Calculated properties

With r2SCAN, we obtain for ordered W$_{0.625}$Mo$_{0.375}$ in P2, No. 3 (at 4 GPa) a unit-cell parameter a of 2.727 Å, a unit-cell parameter b of 8.930 Å, a c-axis lattice parameter of 5.226 Å, a ρ$_{calc}$ of 15.99 g/cm3, an average nearest-neighbor distance ⟨d$_{NN}$⟩ of 2.727 Å and a minimum first-shell coordination distance d$_{min}$ of Mo of 2.726 Å.
Calculations on a sheet of CuI with HSEsol yield a theoretical band gap E$_g$ of 3.38 eV.
With PBEsol, we obtain for CdCu$_2$SiSe$_4$ in I$\bar{4}$, No. 82 (+2.4% biaxial strain in the (001) plane) a theoretical minimum direct band gap of 0.407 eV.
Calculations on Hf3TiS8 in P2/m with PBE+D3(BJ) yield a hole effective mass (harmonic mean over directions) of 0.571 m_e.
With r2SCAN+D3(BJ), we obtain for HfSnTe₃S in #6 ([010]–[100] shear strain: +1.5%) a strain energy of 0.129 meV per atom and a σ$_{shear}$ of 0.087 GPa.
With SevenNet-l3i5 (machine-learned potential), we obtain for In$_2$Cu$_3$Rh$_3$ in R$\bar{3}$m, No. 166 an E$_{form}$ of -0.08 eV atom⁻¹.
With LDA, we obtain for Sn$_2$Zn$_2$Ti$_2$Zr in Fmmm, No. 69 (-3% biaxial strain in the (010) plane, other dimensions held) a strain energy of 32.75 meV per atom and a mean in-plane normal stress in the tension-positive convention of -10.85 GPa.
Calculations on LaScAl2O6 in R32 with LAK (remark: doubtful) yield an electron band mass of 2.23 m_e.
With PBE, we obtain for ordered SnS$_{0.5}$Se$_{1.5}$ in P$\bar{3}$m1, No. 164 a theoretical band gap E$_g$ of 0.00 eV.
With PBE, we obtain for cadmium thiogallate (CdGa$_2$S$_4$) a shear modulus (VRH average) of 21.52 GPa, a Hill-averaged Young's modulus of 54.16 GPa, a second-order elastic constant C$_{11}$ of 55.53 GPa, a second-order elastic constant C$_{12}$ of 24.59 GPa and a second-order elastic constant C$_{13}$ of 30.52 GPa.
With optB88-vdW, we obtain for GeSi$_2$C$_2$Sn in Imm2, No. 44 (+1% uniaxial strain along [010]) an average DOS within approximately ±0.2 eV of the Fermi level of 0.265 states/eV per atom.
With GFN1-xTB (tight binding), we obtain for TiWSSe$_3$ in P3m1, No. 156 (+1% biaxial strain in the (0001) plane) an average DOS within approximately ±0.2 eV of the Fermi level of 0.290 states/eV per atom, a strain energy of 1.827 meV per atom and a mean in-plane normal stress in the tension-positive convention of 1.516 GPa.